Computed values

DFT-r2SCAN run on Ba3BrCl5 (space group Amm2, #38) (remark: without LO-TO splitting) finished: maximum zone-center phonon frequency (no LO-TO splitting) = 208 cm⁻¹
DFT-HSE06 run on CsCa2TaO5 (space group Immm, #71), in the RbCa2TaO5 lattice finished: computed Eg = 4.83 eV
RPA@r²SCAN run on InBr2I (space group C2/m, #12) finished: formation energy per atom = -0.55 eV/atom
PET-OMat-S (machine-learned potential) run on La2MgCd (space group P4/mmm, #123) finished: average volume per atom = 30.8 A^3/atom
DFT-PBEsol run on MgCd2Zn2Te5 (space group Imm2, #44) (remark: doubtful) finished: average high-frequency dielectric constant = 8.200, n∞ (orientational average) = 2.864
DFT-PBEsol run on InAl6N7 (space group R3m, #160), ε_[0001] = +1%, uniaxial finished: E(ε) − E(0) = 1.331 meV per atom, tension-positive uniaxial stress = 3.828 GPa
WC run on Mg3HgO4 (space group R-3m, #166) finished: computed Eg = 1.17 eV
DFT-HSE06 run on Ba2Ag5LaSe5S (space group Cm, #8), biaxially strained by +0.5% in the (010) plane finished: computed Eg = 1.99 eV
DFT-HSE06 run on Ra2LaSbO6 (space group R-3, #148), in the Ra2LaBiO6 lattice finished: computed smallest valence-to-conduction band gap at the same k-point = 5.058 eV
HISS run on Hf2Nb2Zn (space group I4/mmm, #139) finished: average volume per atom = 19.1 A^3/atom
GLLB-SC run on Sr3PBr3 (space group Pm-3m) finished: mh* (harmonic average over directions) = 0.573 m0
LAK run on SrMg2H6 (space group P4/mmm, #123) finished: average volume per atom = 12.7 A^3/atom